BAl3N3Sb (P3m1) / r2SCAN-L / electronic DOS in a window of about ±0.2 eV centered on the Fermi energy 0.150 states/eV per atom
U2W (I4/mmm) / DFT (r2SCAN) / electronic DOS in a window of about ±0.2 eV centered on the Fermi energy 2.110 states/eV per atom / ⟨vF⟩ 2.351 10⁵ m/s
YGaGe (P6_3/mmc) / DFT-LDA / electronic DOS in a window of about ±0.2 eV centered on the Fermi energy 0.318 states/eV per atom
AgCuIn4 (C2/m) / mBEEF / electronic DOS in a window of about ±0.2 eV centered on the Fermi energy 0.357 states/eV per atom
ZrIr2Co (P4/mmm), -1.2% (100) biaxial strain / HISS+SOC / electronic DOS in a window of about ±0.2 eV centered on the Fermi energy 0.446 states/eV per atom / ⟨vF⟩ 5.688 10⁵ m/s / strain energy Es 5.399 meV per atom / avg. in-plane stress (+ = tension) -4.931 GPa
SbAlPAs (I4_1md) / LDA (VWN) / electronic DOS in a window of about ±0.2 eV centered on the Fermi energy 0.335 states/eV per atom
Cu3BiTe4 (P-43m) / PBEsol+D3(BJ) / electronic DOS in a window of about ±0.2 eV centered on the Fermi energy 0.692 states/eV per atom
ScAl2BP4 (Imm2), in the GaAl2BP4 lattice / DFT-LDA / electronic DOS in a window of about ±0.2 eV centered on the Fermi energy 0.314 states/eV per atom
Ti6SnBi2 (P-62m) / r2SCAN+SOC (remark: doubtful: the average over energy may be far from the value at the Fermi level itself, and can even change the other way) / electronic DOS in a window of about ±0.2 eV centered on the Fermi energy 0.705 states/eV per atom
TaNi3 (Pm-3m) / WC / electronic DOS in a window of about ±0.2 eV centered on the Fermi energy 1.973 states/eV per atom / ⟨vF⟩ 1.394 10⁵ m/s
FePd2PtNi4 (Pmmm) / BLYP / electronic DOS in a window of about ±0.2 eV centered on the Fermi energy 1.187 states/eV per atom / spin polarisation in the vicinity of the Fermi level -64.47 % / largest single-site spin moment (m_max) 3.043 Bohr magnetons
Co2Ag3Al3 (P4/mmm) / hybrid DFT (HSE06) / electronic DOS in a window of about ±0.2 eV centered on the Fermi energy 0.221 states/eV per atom / spin polarisation in the vicinity of the Fermi level -3.58 % / largest single-site spin moment (m_max) 1.582 Bohr magnetons
VCu (P4/mmm), in the VPt lattice / DFT (r2SCAN) / electronic DOS in a window of about ±0.2 eV centered on the Fermi energy 1.237 states/eV per atom / ⟨vF⟩ 3.324 10⁵ m/s
Fe2WCSn (P4/mmm), -1% (001) biaxial strain / HISS / electronic DOS in a window of about ±0.2 eV centered on the Fermi energy 0.198 states/eV per atom / spin polarisation in the vicinity of the Fermi level -71.24 % / largest single-site spin moment (m_max) 2.512 Bohr magnetons
TaPtSi (F-43m) / WC / electronic DOS in a window of about ±0.2 eV centered on the Fermi energy 1.217 states/eV per atom / ⟨vF⟩ 2.635 10⁵ m/s
V2WFe (Fm-3m) / BLYP / electronic DOS in a window of about ±0.2 eV centered on the Fermi energy 0.696 states/eV per atom / arithmetic mean of the Voigt and Reuss shear moduli 92.65 GPa / VRH-averaged elastic modulus E 243.0 GPa / elastic stiffness c11 387.5 GPa / elastic stiffness c12 128.7 GPa / elastic stiffness c44 73.89 GPa
delta-Pd2Al3 (P-3m1), under uniaxial strain of +2% in the [1-100] direction, other dimensions fixed / DFT (PBEsol) / electronic DOS in a window of about ±0.2 eV centered on the Fermi energy 0.236 states/eV per atom / strain energy Es 4.255 meV per atom / applied uniaxial stress (σ > 0 for tension) 4.260 GPa
CrMoAs2 (Pmc2_1), at a pressure of 8 GPa / hybrid DFT (HSE06) / electronic DOS in a window of about ±0.2 eV centered on the Fermi energy 0.377 states/eV per atom
LaCoSi2 (Cmcm) / MS-PBEl / electronic DOS in a window of about ±0.2 eV centered on the Fermi energy 0.559 states/eV per atom
Al5PAs4 (R-3m) / WC / electronic DOS in a window of about ±0.2 eV centered on the Fermi energy 0.348 states/eV per atom
In4GaP4Bi (R3m) / DFT-LDA / electronic DOS in a window of about ±0.2 eV centered on the Fermi energy 0.120 states/eV per atom
Cu5Ge (R32), +1.5% uniaxial strain along [11-20] / hybrid DFT (HSE06) / electronic DOS in a window of about ±0.2 eV centered on the Fermi energy 0.230 states/eV per atom / strain energy Es 0.875 meV per atom / applied uniaxial stress (σ > 0 for tension) 1.367 GPa
Sc5SiS4 (I4/m) / rVV10 / electronic DOS in a window of about ±0.2 eV centered on the Fermi energy 0.425 states/eV per atom
HfNi2Si2 (I4/mmm), under uniaxial strain of +1% in the [110] direction / SG4 / electronic DOS in a window of about ±0.2 eV centered on the Fermi energy 0.514 states/eV per atom / strain energy Es 0.735 meV per atom / applied uniaxial stress (σ > 0 for tension) 1.931 GPa
Sr4ZnSi3 (Pmm2) / N12 / electronic DOS in a window of about ±0.2 eV centered on the Fermi energy 0.474 states/eV per atom
MgSc2Ru (P4/mmm) / hybrid DFT (HSE06) / electronic DOS in a window of about ±0.2 eV centered on the Fermi energy 0.314 states/eV per atom / ⟨vF⟩ 4.911 10⁵ m/s / arithmetic mean of the Voigt and Reuss shear moduli 46.49 GPa / VRH-averaged elastic modulus E 115.2 GPa / elastic stiffness c11 202.2 GPa / elastic stiffness c12 27.14 GPa
ScTi2NiO6 (R3) / DFT (PBEsol) / electronic DOS in a window of about ±0.2 eV centered on the Fermi energy 0.500 states/eV per atom / spin polarisation in the vicinity of the Fermi level -94.57 % / largest single-site spin moment (m_max) 1.179 Bohr magnetons
Ru3As (Pm-3n), in the Fe3As lattice / DFT-LDA / electronic DOS in a window of about ±0.2 eV centered on the Fermi energy 1.163 states/eV per atom
Ge2S3Te, atomically thin sheet, isotropic in-plane strain of -1.6% / r2SCAN+rVV10 / electronic DOS in a window of about ±0.2 eV centered on the Fermi energy 0.223 states/eV per atom
Pt2Ir3Al5 (P4/mmm) / hybrid DFT (HSE06) / electronic DOS in a window of about ±0.2 eV centered on the Fermi energy 0.172 states/eV per atom
CaIn2Sb (P4/mmm), at a pressure of 3 GPa / hybrid DFT (HSE06) / electronic DOS in a window of about ±0.2 eV centered on the Fermi energy 0.433 states/eV per atom
Zr4PtCu (I422), -1% (100) biaxial strain / WC / electronic DOS in a window of about ±0.2 eV centered on the Fermi energy 1.131 states/eV per atom